DFT results

## NiAs-type MgTe, n-type conduction
HSE06 with spin–orbit coupling results
Seebeck coefficient at 300 K (doping 1e+18 per cm³): -390 μV/K
Seebeck coefficient at 300 K (doping 1e+19 per cm³): -201 μV/K
Seebeck coefficient at 300 K (doping 1e+20 per cm³): -62 μV/K

## KAgSe in #129, mobile holes (h⁺)
r²SCAN with spin–orbit coupling results
remark: The undoped crystal's own electrons and holes change the coefficient by 10 μV/K or more up to 10¹⁸ per cm³ at 900 K, and the second set's often at heavier doping and lower temperature too. Those values hang on the gap, and on giving electrons and holes the same relaxation time. r2SCAN usually makes a gap too narrow. HSE06 gives these bands a gap of 1.34 eV
Seebeck coefficient at 600 K (doping 1e+18 per cm³): 655 μV/K
Seebeck coefficient at 600 K (doping 1e+19 per cm³): 458 μV/K
Seebeck coefficient at 600 K (doping 1e+20 per cm³): 267 μV/K
Seebeck coefficient at 600 K (doping 1e+21 per cm³): 110 μV/K

## TlP5 in Pmc21, holes
HSE06 with spin–orbit coupling results
Seebeck coefficient at 900 K (doping 1e+18 per cm³): 753 μV/K
Seebeck coefficient at 900 K (doping 1e+19 per cm³): 555 μV/K
Seebeck coefficient at 900 K (doping 1e+20 per cm³): 358 μV/K
Seebeck coefficient at 900 K (doping 1e+21 per cm³): 170 μV/K

## Mg₂InPN₄ in #31
r²SCAN results
rms displacement at 298 K (Mg, a): 0.069 Å
rms displacement at 298 K (Mg, b): 0.067 Å
rms displacement at 298 K (Mg, c): 0.073 Å
rms displacement at 298 K (In, a): 0.065 Å
rms displacement at 298 K (In, b): 0.066 Å
rms displacement at 298 K (In, c): 0.067 Å